Simulation summary

## cubic Ba4CaNb3O12 (space group No. 229)
DFT-r2SCAN results
unscreened Drude plasma energy: 1.75 eV
energy of the lowest plasmon mode: 0.83 eV
photon-energy span of the clear window above the plasmon: 0.43 eV
percentage of solar radiation absorbed by an opaque slab: 84 %
fraction of daylight transmitted by a 10-nm-thick film: 96 %
avg. Im ε_inter for λ from 800 to 2500 nm: 0.42

## orthorhombic HfTa5 (space group No. 65)
DFT-r2SCAN results
unscreened Drude plasma energy: 6.38 eV
lowest principal unscreened plasma frequency: 5.54 eV
energy of the lowest plasmon mode: 20.54 eV
negative of the ratio of the real to the imaginary part of the permittivity at 633 nm: 1.0
percentage of solar radiation absorbed by an opaque slab: 32 %
fraction of daylight transmitted by a 10-nm-thick film: 48 %

## tetragonal MgPd9Sn2 (space group No. 123)
DFT-r2SCAN results
unscreened Drude plasma energy: 3.75 eV
lowest principal unscreened plasma frequency: 3.59 eV
negative of the ratio of the real to the imaginary part of the permittivity at 633 nm: 0.26
percentage of solar radiation absorbed by an opaque slab: 36 %
fraction of daylight transmitted by a 10-nm-thick film: 17 %
width of the energy range where the principal components of Re ε differ in sign: 0.00 eV

## orthorhombic Sc6Zn5Sn (space group No. 65)
DFT-r2SCAN results
unscreened Drude plasma energy: 2.88 eV
lowest principal unscreened plasma frequency: 2.61 eV
energy of the lowest plasmon mode: 13.59 eV
negative of the ratio of the real to the imaginary part of the permittivity at 633 nm: 0.00
percentage of solar radiation absorbed by an opaque slab: 48 %
fraction of daylight transmitted by a 10-nm-thick film: 26 %

## tetragonal Fe5Rh4Pd (space group No. 123)
DFT-r2SCAN results
unscreened Drude plasma energy: 5.21 eV
lowest principal unscreened plasma frequency: 4.91 eV
percentage of solar radiation absorbed by an opaque slab: 41 %
fraction of daylight transmitted by a 10-nm-thick film: 16 %
width of the energy range where the principal components of Re ε differ in sign: 0.00 eV
avg. Im ε_inter for λ from 800 to 2500 nm: 24

## rhombohedral Ti2SbS (space group No. 160)
DFT-r2SCAN results
unscreened Drude plasma energy: 4.04 eV
energy of the lowest plasmon mode: 19.54 eV
percentage of solar radiation absorbed by an opaque slab: 45 %
fraction of daylight transmitted by a 10-nm-thick film: 24 %
width of the energy range where the principal components of Re ε differ in sign: 0.00 eV
avg. Im ε_inter for λ from 800 to 2500 nm: 28

## orthorhombic La2SnBi (space group No. 63)
r²SCAN+rVV10 results
unscreened Drude plasma energy: 2.00 eV
lowest principal unscreened plasma frequency: 1.60 eV
energy of the lowest plasmon mode: 12.43 eV
percentage of solar radiation absorbed by an opaque slab: 57 %
fraction of daylight transmitted by a 10-nm-thick film: 33 %
width of the energy range where the principal components of Re ε differ in sign: 0.00 eV

## Ba2Zn5Al3 (space group P-4m2)
DFT-r2SCAN results
unscreened Drude plasma energy: 4.38 eV
lowest principal unscreened plasma frequency: 3.55 eV
energy of the lowest plasmon mode: 11.21 eV
negative of the ratio of the real to the imaginary part of the permittivity at 633 nm: 0.16
percentage of solar radiation absorbed by an opaque slab: 37 %
fraction of daylight transmitted by a 10-nm-thick film: 23 %

## Zr2PbC MAX phase
DFT-r2SCAN results
unscreened Drude plasma energy: 4.94 eV
lowest principal unscreened plasma frequency: 2.97 eV
energy of the lowest plasmon mode: 15.76 eV
percentage of solar radiation absorbed by an opaque slab: 45 %
fraction of daylight transmitted by a 10-nm-thick film: 24 %
width of the energy range where the principal components of Re ε differ in sign: 0.00 eV

## tetragonal CaNiAl5 (space group No. 123)
DFT-r2SCAN results
unscreened Drude plasma energy: 5.13 eV
lowest principal unscreened plasma frequency: 3.87 eV
energy of the lowest plasmon mode: 15.28 eV
negative of the ratio of the real to the imaginary part of the permittivity at 633 nm: 0.05
percentage of solar radiation absorbed by an opaque slab: 39 %
fraction of daylight transmitted by a 10-nm-thick film: 17 %

## tetragonal ZnGa3Sb4 (space group No. 121)
r²SCAN+rVV10 results
unscreened Drude plasma energy: 3.72 eV
energy of the lowest plasmon mode: 14.25 eV
percentage of solar radiation absorbed by an opaque slab: 63 %
fraction of daylight transmitted by a 10-nm-thick film: 43 %
width of the energy range where the principal components of Re ε differ in sign: 0.00 eV
avg. Im ε_inter for λ from 800 to 2500 nm: 5.2

## orthorhombic Ni3B (trinickel boride) (space group No. 62)
DFT-r2SCAN results
unscreened Drude plasma energy: 3.57 eV
lowest principal unscreened plasma frequency: 2.82 eV
energy of the lowest plasmon mode: 18.19 eV
negative of the ratio of the real to the imaginary part of the permittivity at 633 nm: 0.43
percentage of solar radiation absorbed by an opaque slab: 36 %
fraction of daylight transmitted by a 10-nm-thick film: 26 %

## orthorhombic NiCu2 (space group No. 63)
DFT-r2SCAN results
unscreened Drude plasma energy: 5.11 eV
lowest principal unscreened plasma frequency: 3.91 eV
negative of the ratio of the real to the imaginary part of the permittivity at 633 nm: 0.44
percentage of solar radiation absorbed by an opaque slab: 33 %
fraction of daylight transmitted by a 10-nm-thick film: 23 %
width of the energy range where the principal components of Re ε differ in sign: 0.00 eV

## tetragonal BaIr2BP (space group No. 107)
DFT-r2SCAN results
unscreened Drude plasma energy: 2.75 eV
lowest principal unscreened plasma frequency: 2.66 eV
energy of the lowest plasmon mode: 16.58 eV
percentage of solar radiation absorbed by an opaque slab: 57 %
fraction of daylight transmitted by a 10-nm-thick film: 40 %
width of the energy range where the principal components of Re ε differ in sign: 0.00 eV

## hexagonal YNi3Al2 (space group No. 191)
DFT-r2SCAN results
unscreened Drude plasma energy: 5.38 eV
lowest principal unscreened plasma frequency: 3.56 eV
energy of the lowest plasmon mode: 15.90 eV
negative of the ratio of the real to the imaginary part of the permittivity at 633 nm: 0.54
percentage of solar radiation absorbed by an opaque slab: 39 %
fraction of daylight transmitted by a 10-nm-thick film: 44 %

## orthorhombic Y3GaSi (space group No. 65)
DFT-r2SCAN results
unscreened Drude plasma energy: 1.70 eV
lowest principal unscreened plasma frequency: 1.48 eV
energy of the lowest plasmon mode: 13.77 eV
negative of the ratio of the real to the imaginary part of the permittivity at 633 nm: 0.28
percentage of solar radiation absorbed by an opaque slab: 47 %
fraction of daylight transmitted by a 10-nm-thick film: 35 %